| Formula | System | Theory | Remark | E_max(proposed path) − E(separately adsorbed products) [eV] |
|---|---|---|---|---|
| formation of O2* and O* from O3* on the Ru(0001) slab with Cp preadsorbed at a surface density of 1.3 nm⁻² | slab cell with a surface area of 1.59 nm² | RPBE//rev-vdW-DF2 | an adsorbed state may be short-lived; it may split as it lands; no saddle, as the path falls straight to the products; a reactant or product has no intact minimum; further bonds break past the saddle | 3.02 |